{"formula": "low-density non-crystalline InGaZnO4 (mass density 5.24 g/cm³)", "case": "Ga atom (bonded to 5 O; 3.96 Å from the defect) at an O vacancy (charge 0; the missing O was bonded to 1 In, 1 Ga and 1 Zn; nearest metals Ga at 1.5 Å, In at 1.9 Å, Zn at 3.0 Å, Zn at 3.4 Å and Zn at 3.7 Å)", "xc": "r2SCAN", "remark": "not checked against measurements; a learned potential made the glass; with the core hole its sign may differ", "Ga 1s binding energy shift without final-state effects, relative to the Ga average in the defect-free film [eV]": 0.17, "initial-state contribution to the Ga 1s binding energy shift, referenced to the same atom with no defect present [eV]": 0.08}